Computed values

Calculations on Al4GeHfO10 (Amm2) with hybrid DFT (HSE06) (remark: without LO-TO splitting) yield a maximum zone-center phonon frequency (no LO-TO splitting) of 899 1/cm.

Calculations on Na4H4TeSSe2 (Cm) with HSE12s (remark: without LO-TO splitting) yield a maximum zone-center phonon frequency (no LO-TO splitting) of 2656 1/cm.

Calculations on the barium strontium bismuth iodide BaSrBiI (R3m) with DFT-PBEsol (remark: without LO-TO splitting) yield a maximum zone-center phonon frequency (no LO-TO splitting) of 118 1/cm.

Calculations on Ta2TiMoP4 (Pmm2) with MACE-MPA-0 (machine-learned potential) (remark: without LO-TO splitting) yield a maximum zone-center phonon frequency (no LO-TO splitting) of 268 1/cm.

Calculations on intermetallic TaZnGaMg (I-4m2) (on the lattice of TaZnGaAl) with MACE-MPA-0 (machine-learned potential) (remark: without LO-TO splitting) yield a maximum zone-center phonon frequency (no LO-TO splitting) of 385 1/cm.

With DFT (r2SCAN), we obtain for RuB2 (Pmmn) (remark: without LO-TO splitting) a maximum zone-center phonon frequency (no LO-TO splitting) of 833 1/cm.

Calculations on intermetallic Ag7Pt (Fm-3m) with PET-OMAD-S (machine-learned potential) (remark: without LO-TO splitting) yield a maximum zone-center phonon frequency (no LO-TO splitting) of 187 1/cm.

With r²SCAN+D3(BJ), we obtain for ordered Sr0.5Ca0.5Bi2O4 (Cm) (+2.4% biaxial strain in the (100) plane, other dimensions held) (remark: without LO-TO splitting) a maximum zone-center phonon frequency (no LO-TO splitting) of 685 1/cm.